{"compound": "monoclinic AlAsO4", "space_group": "P21/c, No. 14", "method": "r²SCAN+rVV10", "density [g/cm³]": 5.15, "energy above competing phases [meV/atom]": -98, "cohesive energy [eV/atom]": 5.27, "experiment": "AlAsO4 (trigonal, P3121): density = 3.36 g/cm³ (293 K, X-ray density)"}
{"compound": "Ti5Ta2Si2N10", "space_group": "R-3m", "method": "r²SCAN", "density [g/cm³]": 6.92, "energy above competing phases [meV/atom]": 65, "cohesive energy [eV/atom]": 6.66, "states at Fermi level [per eV per atom]": 0.37}
{"compound": "tetragonal YPaO4", "space_group": "I41/amd, No. 141", "method": "r²SCAN", "density [g/cm³]": 8.26, "energy above competing phases [meV/atom]": -156, "cohesive energy [eV/atom]": 7.66}
{"compound": "BaThO3", "space_group": "Pnma", "method": "r²SCAN+U", "density [g/cm³]": 7.58, "energy above competing phases [meV/atom]": 10, "experiment": "BaThO3 (cubic perovskite, Pm-3m): density = 7.63 g/cm³ (theoretical density)"}
{"compound": "orthorhombic Y4AuS2", "space_group": "Cmcm, No. 63", "method": "r²SCAN", "density [g/cm³]": 6.05, "energy above competing phases [meV/atom]": 1, "cohesive energy [eV/atom]": 5.30, "states at Fermi level [per eV per atom]": 0.44}
{"compound": "SrGeF6", "space_group": "R-3", "method": "r²SCAN", "density [g/cm³]": 4.63, "energy above competing phases [meV/atom]": -155}
{"compound": "cubic Bi3Pd3O11", "space_group": "Pn-3, No. 201", "method": "r²SCAN", "density [g/cm³]": 9.16, "energy above competing phases [meV/atom]": -38, "cohesive energy [eV/atom]": 3.85, "states at Fermi level [per eV per atom]": 0.14}
{"compound": "orthorhombic ordered Sr0.25Ca0.75HfO3", "space_group": "Pmc21, No. 26", "method": "r²SCAN", "density [g/cm³]": 7.15, "energy above competing phases [meV/atom]": 6, "cohesive energy [eV/atom]": 7.03}
{"compound": "Ti16Os16Ir16Ga15Ge", "space_group": "I-43m", "method": "r²SCAN", "density [g/cm³]": 14.67, "energy above competing phases [meV/atom]": 13, "cohesive energy [eV/atom]": 6.41, "states at Fermi level [per eV per atom]": 0.29}
{"compound": "monoclinic Lu8Hf3Se18", "space_group": "C2, No. 5", "method": "r²SCAN+rVV10", "density [g/cm³]": 7.33, "energy above competing phases [meV/atom]": 39, "cohesive energy [eV/atom]": 5.52}
{"compound": "MoAs23Te24Se23Br", "space_group": "P1", "method": "r²SCAN+rVV10", "density [g/cm³]": 5.40, "energy above competing phases [meV/atom]": 66, "cohesive energy [eV/atom]": 2.82, "states at Fermi level [per eV per atom]": 0.00}
{"compound": "PdSe2", "space_group": "Pa-3", "method": "r²SCAN", "density [g/cm³]": 7.24, "energy above competing phases [meV/atom]": 43, "cohesive energy [eV/atom]": 3.33, "states at Fermi level [per eV per atom]": 0.60, "experiment": "PdSe2 (distorted pyrite-type orthorhombic, Pbca): density = 6.77 g/cm³"}
{"compound": "tetragonal Li4Be3ZnSb4", "space_group": "I-42m, No. 121", "method": "r²SCAN", "density [g/cm³]": 4.72, "energy above competing phases [meV/atom]": 6, "cohesive energy [eV/atom]": 2.81}
{"compound": "orthorhombic CuHf4S8", "space_group": "Pmma, No. 51", "method": "r²SCAN", "density [g/cm³]": 6.23, "energy above competing phases [meV/atom]": 15, "cohesive energy [eV/atom]": 5.73, "states at Fermi level [per eV per atom]": 0.25}
{"compound": "tetragonal Mg2Ta2W4Ru3", "space_group": "I4/mmm, No. 139", "method": "r²SCAN", "density [g/cm³]": 13.46, "energy above competing phases [meV/atom]": 114, "cohesive energy [eV/atom]": 6.52, "states at Fermi level [per eV per atom]": 0.58}
{"compound": "orthorhombic CoGe", "space_group": "Pnma, No. 62", "method": "r²SCAN", "density [g/cm³]": 8.36, "cohesive energy [eV/atom]": 4.39, "experiment": "CoGe (Ni3Sn4 type, C2/m): density = 8.24 g/cm³ (pycnometric)"}
{"compound": "rhombohedral CaAl2ThO6", "space_group": "R32, No. 155", "method": "r²SCAN", "density [g/cm³]": 6.71, "energy above competing phases [meV/atom]": 32, "cohesive energy [eV/atom]": 6.78}
{"compound": "monoclinic ordered K0.5Li0.5Ni3SbO6", "space_group": "C2/m, No. 12", "method": "r²SCAN+U", "density [g/cm³]": 5.17, "energy above competing phases [meV/atom]": 42}
{"compound": "rhombohedral Ni4MnGe3O12", "space_group": "R-3, No. 148", "method": "r²SCAN+U", "density [g/cm³]": 6.05, "energy above competing phases [meV/atom]": 21}
{"compound": "orthorhombic La3Ru", "space_group": "Pnma, No. 62", "method": "r²SCAN", "density [g/cm³]": 6.90, "energy above competing phases [meV/atom]": 25, "cohesive energy [eV/atom]": 4.77, "states at Fermi level [per eV per atom]": 1.04}
{"compound": "Th2C", "space_group": "R-3m", "method": "r²SCAN+D4", "density [g/cm³]": 10.67, "energy above competing phases [meV/atom]": 43, "states at Fermi level [per eV per atom]": 0.75}
{"compound": "La7Cu16SnO32", "space_group": "P1", "method": "HSE", "density [g/cm³]": 6.59, "energy above competing phases [meV/atom]": 45}
{"compound": "tetragonal AlTi15O32", "space_group": "I-4m2, No. 119", "method": "r²SCAN+U", "density [g/cm³]": 3.82, "energy above competing phases [meV/atom]": 31}
{"compound": "rhombohedral Ba9MnSn9Ge8", "space_group": "R3m, No. 160", "method": "r²SCAN", "density [g/cm³]": 5.63, "energy above competing phases [meV/atom]": 52, "cohesive energy [eV/atom]": 3.63}